Calculated properties

According to DFT-r2SCAN, Cu₂S₃Si (space group Cmc2₁) (at a temperature of 600 K) has a cubic forces at classical thermal displacements percent of harmonic of 28, a four phonon percent of heat carrying phonons scattering of 24 and a tunnelling percent of conductivity of 7. According to DFT-r2SCAN, O₄TmV (space group I4₁/amd) (at a temperature of 300 K) has a cubic forces at classical thermal displacements percent of harmonic of 14, a four phonon percent of heat carrying phonons scattering of 6 and a tunnelling percent of conductivity of 5. At the DFT-r2SCAN level, B2 FeCo (space group Pm-3m) (at 300 K) shows a cubic forces at classical thermal displacements percent of harmonic of 11, a four phonon percent of heat carrying phonons scattering of 21 and a tunnelling percent of conductivity of 0.00. According to r2SCAN+rVV10, BaIn₂Se₂Te₂ (space group Cccm) (at a temperature of 300 K) has a cubic forces at classical thermal displacements percent of harmonic of 20, a four phonon percent of heat carrying phonons scattering of 8 and a tunnelling percent of conductivity of 7. At the r2SCAN+rVV10 level, O₁₂Se₂TlV₃ (space group P6₃) (at a temperature of 600 K) shows a cubic forces at classical thermal displacements percent of harmonic of 20, a four phonon percent of heat carrying phonons scattering of 15 and a tunnelling percent of conductivity of 59. According to DFT-r2SCAN, AlGdO₃ (space group R-3c) (at a temperature of 300 K) has a cubic forces at classical thermal displacements percent of harmonic of 12, a four phonon percent of heat carrying phonons scattering of 19 and a tunnelling percent of conductivity of 8. According to r2SCAN+rVV10, La₄N₂Te₃ (space group Pnma) (at a temperature of 300 K) has a cubic forces at classical thermal displacements percent of harmonic of 15, a four phonon percent of heat carrying phonons scattering of 4 and a tunnelling percent of conductivity of 15. At the DFT-r2SCAN level, La4O4SeS2 (space group Amm2) (at 600 K) shows a cubic forces at classical thermal displacements percent of harmonic of 23, a four phonon percent of heat carrying phonons scattering of 9 and a tunnelling percent of conductivity of 9. According to DFT-r2SCAN, Ba₃KNbO₆ (space group R-3c) (at a temperature of 300 K) has a cubic forces at classical thermal displacements percent of harmonic of 17, a four phonon percent of heat carrying phonons scattering of 7 and a tunnelling percent of conductivity of 12. According to DFT-r2SCAN, KSbO2 (space group C2/c) (at 300 K) has a cubic forces at classical thermal displacements percent of harmonic of 18, a four phonon percent of heat carrying phonons scattering of 15 and a tunnelling percent of conductivity of 9. According to r2SCAN+rVV10, HfSnS3 (space group Pnma) (at 600 K) has a cubic forces at classical thermal displacements percent of harmonic of 25, a four phonon percent of heat carrying phonons scattering of 22 and a tunnelling percent of conductivity of 18. According to DFT-r2SCAN, orthorhombic GaNdO₃ (at a temperature of 600 K) has a cubic forces at classical thermal displacements percent of harmonic of 20, a four phonon percent of heat carrying phonons scattering of 9 and a tunnelling percent of conductivity of 22. At the DFT-r2SCAN level, B₇FMg₃O₁₃ boracite (at a temperature of 300 K) shows a cubic forces at classical thermal displacements percent of harmonic of 10, a four phonon percent of heat carrying phonons scattering of 3 and a tunnelling percent of conductivity of 5. At the DFT-r2SCAN level, olivine-type GeNaO₄Tm (at a temperature of 600 K) shows a cubic forces at classical thermal displacements percent of harmonic of 22, a four phonon percent of heat carrying phonons scattering of 9 and a tunnelling percent of conductivity of 16. At the r2SCAN+U level, BMnO₃ (space group C2/c) (at a temperature of 600 K) shows a cubic forces at classical thermal displacements percent of harmonic of 19, a four phonon percent of heat carrying phonons scattering of 9 and a tunnelling percent of conductivity of 8. At the DFT-r2SCAN level, β-NTa₂ (at a temperature of 600 K) shows a cubic forces at classical thermal displacements percent of harmonic of 17, a four phonon percent of heat carrying phonons scattering of 16 and a tunnelling percent of conductivity of 1. According to DFT-r2SCAN, La4O4Se3 (space group Amm2) (at 600 K) has a cubic forces at classical thermal displacements percent of harmonic of 23, a four phonon percent of heat carrying phonons scattering of 11 and a tunnelling percent of conductivity of 13. According to r2SCAN+rVV10, AgCaS₄Ta (space group Cmcm) (at a temperature of 300 K) has a cubic forces at classical thermal displacements percent of harmonic of 20, a four phonon percent of heat carrying phonons scattering of 22 and a tunnelling percent of conductivity of 26. At the r2SCAN+rVV10 level, ReBr3 (space group R-3m) (at 300 K) shows a cubic forces at classical thermal displacements percent of harmonic of 15, a four phonon percent of heat carrying phonons scattering of 12 and a tunnelling percent of conductivity of 11. At the DFT-r2SCAN level, Ga₂S₄Sr (space group Cccm) (at a temperature of 600 K) shows a cubic forces at classical thermal displacements percent of harmonic of 24, a four phonon percent of heat carrying phonons scattering of 13 and a tunnelling percent of conductivity of 10. At the DFT-r2SCAN level, ordered In₀.₅Al₀.₅N (space group Pmc2₁) (at a temperature of 600 K) shows a cubic forces at classical thermal displacements percent of harmonic of 20, a four phonon percent of heat carrying phonons scattering of 8 and a tunnelling percent of conductivity of 0.00. According to r2SCAN+rVV10, CsEuS₄Si (space group P2₁2₁2₁) (at a temperature of 300 K) has a cubic forces at classical thermal displacements percent of harmonic of 20, a four phonon percent of heat carrying phonons scattering of 9 and a tunnelling percent of conductivity of 9. At the r2SCAN+rVV10 level, Ba2ScInS5 (space group Cmc21) (at 600 K) shows a cubic forces at classical thermal displacements percent of harmonic of 29, a four phonon percent of heat carrying phonons scattering of 11 and a tunnelling percent of conductivity of 19. According to DFT-r2SCAN, antifluorite Li₂S (at a temperature of 300 K) has a cubic forces at classical thermal displacements percent of harmonic of 23, a four phonon percent of heat carrying phonons scattering of 9 and a tunnelling percent of conductivity of 2.